{"compound": "RhPdCuAl", "space_group": "F-43m, No. 216", "system": "neutral Rh on the Pd site, supercell size: 32 atoms", "method": "r²SCAN", "mean outward displacement of first-shell atoms from the defect site [Å]": -0.021, "largest displacement of a host atom [Å]": 0.036}